Simulation summary

* underdense amorphous InGaZnO4 of density 5.24 g/cm³, Ga atom (bonded to 5 O at 1.88 to 1.96 Å), quenched sample no. 2, free of defects: r2SCAN meta-GGA (remark: such values missed their lab check; a learned potential made the glass) quadrupole coupling C_Q of ⁷¹Ga 13.7 MHz, field-gradient asymmetry η 0.39
* L11 PtCu (R-3m), averaged over orientations, single crystal with fully diffuse surfaces: PBEsol + a Boltzmann size-effect model (remark: not checked against measurements; its bulk resistivity comes from a calculation that missed its lab check) thin-film resistivity at 295 K (5 nm thick) 11.9 μΩ cm, thin-film resistivity at 295 K (10 nm thick) 7.90 μΩ cm, thin-film resistivity at 295 K (20 nm thick) 5.69 μΩ cm, thin-film resistivity at 295 K (50 nm thick) 4.26 μΩ cm
* bare Cu(111) surface, surface Cu atom (bonded to 9 Cu, and to Cl of the adsorbate; 0.1 Å above the adsorbate-free surface's top heavy atom) beside intact adsorbed SiMe3Cl, adsorbate coverage of 1.14 per nm²: r2SCAN on r2SCAN+rVV10 geometries Bader charge of Cu (ground state) 0.08 e, Bader charge of Cu (with the core hole, counting its charge) 0.57 e
* HfO2/SiO2 bilayer on (110) silicon, O atom (bonded to 1 H at 0.97 Å and 2 Hf at 2.08 to 2.10 Å; bonded to the added H; 1.6 Å into the amorphous HfO2 from the SiO2/HfO2 interface nearest the channel's lower face) at interstitial H (charge +1; 1.0 Å into the amorphous HfO2 from the SiO2/HfO2 interface nearest the channel's lower face) in a stack: HSE06 hybrid DFT (remark: one small model of the interface) intrinsic-atomic-orbital (IAO) charge of O (ground state) -0.74 e